DFT results

When ScCuH<sub>2</sub> (space group P4/mmm) is calculated with DFT (r2SCAN), the crystal density is 4.95 g/cm3, the signed distance to the hull of all other phases (positive above) is 253 meV/atom, the crystal binding energy relative to isolated atoms is 3.46 eV per atom and the DOS at the Fermi level is 0.26 per eV per atom. When Pt<sub>4</sub>SiBi<sub>2</sub> (space group P4/nmm) is calculated with r2SCAN+rVV10, the crystal density is 14.21 g/cm3, the signed distance to the hull of all other phases (positive above) is 56 meV/atom, the crystal binding energy relative to isolated atoms is 5.33 eV per atom and the DOS at the Fermi level is 0.35 per eV per atom. When CoTe<sub>2</sub> (space group Pnnm) is calculated with DFT-PBEsol, the crystal density is 8.30 g/cm3 and the DOS at the Fermi level is 0.86 per eV per atom. Experiment gives it a density of 8 g/cm³ (marcasite, from X-ray cell). We ran r2SCAN+rVV10 on ordered RbI<sub>3</sub>Br<sub>0.5</sub>Cl<sub>0.5</sub> (space group P1) and found that its crystal density is 4.20 g/cm3 and its crystal binding energy relative to isolated atoms is 2.13 eV per atom. When Rh2CdIn (space group P4/mmm) is calculated with DFT (r2SCAN), the crystal density is 11.04 g/cm3, the signed distance to the hull of all other phases (positive above) is 11 meV/atom, the crystal binding energy relative to isolated atoms is 3.96 eV per atom and the DOS at the Fermi level is 0.37 per eV per atom. We ran r2SCAN+rVV10 on rosiaite-type CaSb<sub>2</sub>O<sub>6</sub> and found that its crystal density is 5.30 g/cm3, its signed distance to the hull of all other phases (positive above) is -65 meV/atom and its crystal binding energy relative to isolated atoms is 4.90 eV per atom. When Ti2O3F (space group P4/mmm) is calculated with DFT-PBEsol, the crystal density is 4.34 g/cm3 and the DOS at the Fermi level is 0.23 per eV per atom. In the lab, Ti2O3F (rutile, P42/mnm) shows a density of 4.26 g/cm³ (X-ray density, X-ray cell). We ran DFT (r2SCAN) on Ag2Cd (space group Cmcm) and found that its crystal density is 10.01 g/cm3, its signed distance to the hull of all other phases (positive above) is 1 meV/atom, its crystal binding energy relative to isolated atoms is 2.33 eV per atom and its DOS at the Fermi level is 0.27 per eV per atom.